Calculated properties

DFT (PBE) predicts that rhombohedral MgGePBi [R3m] (under 2 GPa) has a lattice constant a of 3.557 Å, a unit cell dimension c of 27.54 Å, a calculated density of 5.561 g/cm^3, a mean nearest-neighbour distance of 2.590 Å, a shortest bond length from Mg to its first coordination sphere of 2.516 Å and a longest Mg bond length in the first coordination shell of 2.516 Å. DFT (PBE) predicts that orthorhombic SnIr2Mn2Si [Pmn2_1] (-2% equibiaxial strain in (001)) has a lattice constant a of 3.983 Å, a unit cell dimension b of 6.034 Å, a unit cell dimension c of 7.745 Å, a calculated density of 11.44 g/cm^3, a mean nearest-neighbour distance of 2.518 Å and a shortest bond length from Sn to its first coordination sphere of 2.601 Å.